First-principles data

compound & symmetry & case & functional & remark & result \\
\hline
amorphous indium gallium zinc oxide with an atomic ratio of In:Ga:Zn = 3:1:2 & - & Zn atom (bonded to 4 O; 2.29 Å from the defect) at an O vacancy holding one H (charge +1; as H on metal; the missing O was bonded to 1 In and 3 Zn; nearest metals Zn at 2.0 Å, In at 2.1 Å, Zn at 2.4 Å, Zn at 2.5 Å and Zn at 3.4 Å) & DFT-r2SCAN & not checked against measurements; a learned potential made the glass; without the cell's charged background, about 0.2 eV higher per unit of positive charge; with the core hole its sign may differ & initial-state Zn 1s binding-energy shift (relative to its element's mean in the defect-free film) 0.53 eV; initial-state Zn 1s binding-energy shift (relative to the same atom without the defect) 0.62 eV \\
amorphous In-Ga-Zn oxide (In:Ga:Zn = 3:2:1) & - & O atom (bonded to 3 In; 3.08 Å from the defect) at an O vacancy holding one H (charge +1; as H on metal; the missing O was bonded to 2 In, 1 Ga and 1 Zn; nearest metals Ga at 1.9 Å, Zn at 2.5 Å, In at 2.7 Å, In at 3.1 Å and In at 3.6 Å) & HSE06 on r²SCAN geometries & such values missed their lab check; a learned potential made the glass & quadrupole coupling C_Q of ¹⁷O 5.43 MHz \\
CH$_{3}$ on Al-terminated θ-CuAl$_{2}$(001) with 8.2 preadsorbed N atoms per nm² & - & slab cell with a surface area of 1.46 nm² & RPBE//rev-vdW-DF2 & the same calculation in rev-vdW-DF2 missed its lab check on clean surfaces; the surface itself rearranges; the search may have missed a lower arrangement of the layer; may include a further rebuilding of the surface & adsorption energy (negative if bound) -1.86 eV; change in adsorption energy from the clean surface (positive if weaker) 0.09 eV \\
second transition state in the aqueous cleavage of the Si-F bond of Si(SiH3)3-F (a cluster model of silicon after a halogen's etch) by water (helped by NH3) & - & 3 further explicit waters, etchant at 1 mol/L, associative path; at this point: Si-F breaks & ωB97M-V/SMD//B3LYP-D4 & - & Si-F Wiberg bond order (bond to the leaving group) 0.15; intrinsic atomic orbital charge on the central Si 0.62 e; intrinsic atomic orbital charge on the leaving F -0.70 e \\
bare Ru(0001) & - & reaction HfCl4 → HfCl3* + Cl* at a full inhibitor layer of trimethoxy(propyl)silane (bound by Si(nPr)(OMe)3 → SiC6H15O3* + ½ H2; 1.9 per nm²), less one molecule per cell,, 1.57 nm² cell, gas at 10 Pa & transition-state theory on r²SCAN+rVV10 & not checked against measurements; the product can fall back, so it assumes a further step that takes 1 s; with estimated vibrations & log10 of the net rate per site in s⁻¹, ignoring competing reactions (150 °C) -2.9; log10 of the net rate per site in s⁻¹, ignoring competing reactions (250 °C) -2.2; log10 of the net rate per site in s⁻¹, ignoring competing reactions (350 °C) -1.8 \\
clean copper (111) surface & - & tricarbonyl(trimethylenemethane)ruthenium adsorbed on a full inhibitor layer of pivalic acid (bound by tBuCOOH → C5H9O2* + ½ H2; 3.4 per nm²), less one molecule per cell,, in-plane cell area 1.48 nm² & rev-vdW-DF2//r²SCAN+rVV10 & not checked against measurements; the inhibitors move aside, over an unknown barrier & molecular adsorption energy (negative if bound) -0.32 eV \\
a-InGaZnO$_{4}$ (cooling rate 270 K/ps) & - & Zn atom (neighbours O at 1.95, 2.01, 2.04 and 2.47 Å; H at 1.70 Å; nearest metal Zn at 3.01 Å; 1.7 Å from the defect) at an O vacancy holding one H (charge +1; as H on metal; the missing O was bonded to 2 In and 2 Zn; nearest metals Zn at 1.7 Å, Zn at 2.0 Å, In at 2.1 Å, In at 3.0 Å and In at 3.5 Å) & HSE06 on r²SCAN geometries & such values missed their lab check; a learned potential made the glass & quadrupole coupling C_Q of ⁶⁷Zn 11.4 MHz; field-gradient asymmetry η 0.74 \\
Ga$_{2}$O$_{3}$ in the amorphous state & - & Ga atom (neighbours O at 1.83, 1.86, 1.88 and 1.89 Å; nearest metal Ga at 2.85 Å; 1.79 Å from the defect) at an O vacancy (charge +1; the missing O was bonded to 3 Ga; nearest metals Ga at 1.8 Å, Ga at 1.8 Å, Ga at 1.9 Å, Ga at 3.4 Å and Ga at 3.5 Å) & DFT-r2SCAN & not checked against measurements; a learned potential made the glass; this method's Ga and In couplings were 30 to 70% too small in two measured radicals; the isotropic part lacks core polarization; this form is never the stable one in HSE06 & isotropic ⁶⁹Ga hyperfine coupling 41.3 MHz; principal ⁶⁹Ga hyperfine value (smallest in size) 33.5 MHz; principal ⁶⁹Ga hyperfine value (middle in size) 36.0 MHz; principal ⁶⁹Ga hyperfine value (largest in size) 54.5 MHz \\
gas-phase reaction GaH2(iPr) → GaH3 + propene & - & - & transition-state theory on PBE0-D3(BJ) & not checked against measurements & log10 of the high-pressure rate constant in s⁻¹ (200 °C) -1.6; log10 of the high-pressure rate constant in s⁻¹ (300 °C) 0.9; log10 of the high-pressure rate constant in s⁻¹ (400 °C) 2.7 \\
baddeleyite (ZrO$_{2}$) & - & point defect V$_\text{Zr}$, charge -1, spin 1/2, about C1 symmetry, nucleus: Zr with 7 O at 2.04 to 2.39 Å, 3.34 Å from the atom with the most spin & r²SCAN on HSE06 geometries & the state is in doubt; the isotropic part is numerically unsure by about 3 MHz; the isotropic part lacks core polarization; in a test radical the isotropic part was over 25% off the all-electron value & isotropic ⁹¹Zr hyperfine coupling a 2.96 MHz \\
LuAlSi & Cmcm, No. 63 & geometry optimized at the r²SCAN level, axis convention a < c < b & LAK + Boltzmann transport with a constant mean free path & the same calculation in r2SCAN missed its lab check; the mean Hall coefficient's sign depends on the scattering that is assumed; so anisotropic that a polycrystal's value can lie far from the mean & ordinary weak-field Hall coefficient at 295 K (negative if electron-like) (field along a) 0.238 ×10⁻¹⁰ m³/C; ordinary weak-field Hall coefficient at 295 K (negative if electron-like) (field along b) -0.605 ×10⁻¹⁰ m³/C; ordinary weak-field Hall coefficient at 295 K (negative if electron-like) (field along c) 5.24 ×10⁻¹⁰ m³/C; ordinary weak-field Hall coefficient at 295 K (negative if electron-like) (averaged over directions) 1.62 ×10⁻¹⁰ m³/C \\
hexagonal La2O3 & P-3m1 & vacancy of La, net spin 0 μB at charge -1 and 1 μB at charge -2, in a metastable form at charge -2 & DD-r²SCAN & a lower electronic state was found; one charge is never the lowest (negative U); the host also self-traps holes; such values missed their lab check & vertical photoionization energy (hole release from charge -1) 5.96 eV \\
InAs (space group F-43m) doped with Cd to 1.1×10²¹ cm⁻³ (6.25% substitution of In) & - & without spin-orbit coupling, r2SCAN+rVV10 cell size and shape kept as before doping, periodically spaced neutral dopants & HSE06 on r²SCAN geometries & this method missed its lab check & calculated change in the band gap on doping (between the host-like band edges) -0.005 eV \\
uncovered monoclinic HfO$_{2}$ ($\bar{1}$11) & - & etch step NF3(g) → F (on 1 Hf) + NF2 (on 1 Hf) (NF3 breaking its N-F bond), 1.31 nm² slab cell & RPBE//r²SCAN+rVV10 & not checked against measurements & activation barrier (from the adsorbed state) 0.36 eV; transition-state energy (relative to the separated reactants) 0.55 eV; overall barrier (largest rise from any state to a later one) 0.55 eV \\
amorphous Si$_{3}$N$_{4}$ with NH$_{2}$ and NH surface densities of 4.3 and 4.3 nm⁻², respectively & - & Hf atom (in C6H18HfN3; bonded to 3 N, and to 2 N of the surface) of the adsorbed product of the step N-H* + Hf(NMe2)4 → N-Hf(NMe2)3* + HNMe2, at a coverage of 0.86/nm² & HSE06 ΔSCF on r²SCAN+rVV10 geometries & not checked against measurements; one small patch, and a learned potential made the glass; the surface is metastable, as it has a lower form; the product may have lower forms; less sure for a transition metal in a compound & core-level Hf 4f7/2 binding-energy shift (relative to Hf bonded to 4 N in gaseous Hf(NMe2)4) -0.43 eV \\
Ti(CH3)2Cp2 adsorbed on Si-terminated TiSi(210) (axes b < c < a) & - & - & optB88-vdW//rev-vdW-DF2 & the same calculation in rev-vdW-DF2 missed its lab check & adsorption energy (negative if bound) -1.18 eV; formation energy (against Ti(s), CH4(g) and H2(g)) 10.10 eV \\